First-principles data

GdNiIn (space group P-62m) was studied in r2SCAN, where its shear modulus equals 38 GPa and its Young's modulus equals 99 GPa.
Within r2SCAN+rVV10, monoclinic Eu5Rh2 (space group C2/c) is found to have a shear modulus of 16 GPa and a Young's modulus of 43 GPa.
Within r2SCAN, orthorhombic K2SiAs2 (space group Ibam) is found to have a shear modulus of 12 GPa and a Young's modulus of 31 GPa.
Within r2SCAN+rVV10, Ti3P-type Ta3Si is found to have a shear modulus of 98 GPa and a Young's modulus of 257 GPa.